Simulation summary

With GGA-PBEsol, we obtain for hexagonal Ag3Pd2Mg (space group P6/mmm) a lowest optical phonon at the zone centre (negative if imaginary) of -62.69 cm⁻¹. Calculations on Nb6W (space group C2/m) with r²SCAN yield a lowest optical phonon at the zone centre (negative if imaginary) of 89.74 cm⁻¹. With GGA-PBEsol, we obtain for tetragonal InZnTiHf (space group P4mm) ((001) biaxial strain, ε = +1.2%) (remark: doubtful: differences from other cells or methods may come from unequal k-meshes, smearings or other settings) a lowest optical phonon at the zone centre (negative if imaginary) of 93.88 cm⁻¹. Calculations on In5GaP5As (space group P3m1) (+1% biaxial strain in the (11-20) plane) with GFN1-xTB (tight binding) yield a lowest optical phonon at the zone centre (negative if imaginary) of 25.71 cm⁻¹. With MACE-MPA-0 (machine-learned potential), we obtain for TiIrPtNi (space group Pmmm) a lowest optical phonon at the zone centre (negative if imaginary) of 121.2 cm⁻¹. Calculations on trigonal HgMgS2 (space group P3m1) with LDA+SOC yield a lowest optical phonon at the zone centre (negative if imaginary) of 24.13 cm⁻¹. Calculations on orthorhombic Fe5As (space group Cmmm) with r²SCAN (remark: doubtful: it relaxed to a cell whose proportions differ from the given one's by over 8%) yield a lowest optical phonon at the zone centre (negative if imaginary) of 96.60 cm⁻¹. Calculations on monoclinic GaInV10 (space group C2/m) ((100) biaxial strain, ε = +2%) with PET-OMAD-S (machine-learned potential) yield a lowest optical phonon at the zone centre (negative if imaginary) of 61.88 cm⁻¹. Calculations on LiBa2CuAs2 (space group P-6m2) with PET-MAD-S 1.6+D3(BJ) (machine-learned potential) yield a lowest optical phonon at the zone centre (negative if imaginary) of 71.62 cm⁻¹, a mean lattice thermal conductivity at 300 K of 1.929 W/(m K), a lattice thermal conductivity across the c axis at 300 K of 1.879 W/(m K), a lattice thermal conductivity along the c axis at 300 K of 2.028 W/(m K) and a mean lattice thermal conductivity at 300 K with a single isotope of each element of 1.947 W/(m K). With HSE, we obtain for AgGaTe2 (space group I-42d) (-1.5% biaxial strain in the (110) plane) a lowest optical phonon at the zone centre (negative if imaginary) of 30.54 cm⁻¹. Calculations on InSiS3 (space group P-31m) (-0.5% biaxial strain in the (0001) plane) with PET-MAD-S 1.6+D3(BJ) (machine-learned potential) yield a lowest optical phonon at the zone centre (negative if imaginary) of 60.33 cm⁻¹. Calculations on monoclinic Ge3SeTe2 (space group C2/c) with GGA-PBEsol yield a lowest optical phonon at the zone centre (negative if imaginary) of -89.15 cm⁻¹.